Calculated properties

LaYPd$_{2}$O$_{5}$ (space group Pm) by SevenNet-0 (machine-learned potential) -> bulk elastic modulus 121 GPa
Ba2Ca3Ge (space group R-3m) by AM05 -> average volume per atom 38.8 A^3/atom
Zn$_{2}$CdSe$_{2}$Te (space group Cmc2$_{1}$) by optB86b-vdW -> average volume per atom 26.7 A^3/atom
Mg5Co (space group P4/mmm) by optB88-vdW -> average volume per atom 19.3 A^3/atom
Na2HgSiS2Se2 (space group C2) by DD-RSH-CAM+SOC -> theoretical smallest direct gap 2.938 eV
ordered Ta$_{0.75}$Nb$_{0.25}$AsSe (space group Pm) by DFT-PBEsol -> lowest q = 0 optical phonon frequency ν$_{opt}$ (minus sign if imaginary) 72.05 1/cm
HgCd$_{2}$SSe$_{2}$ (space group P3m1) by DFT-r2SCAN -> average electron effective mass 0.05 m0
Mg2LaZn2 (space group Fmmm) by vdW-DF3-opt2 -> DOS within ~0.4 eV of E$_{F}$ 0.789 states/eV per atom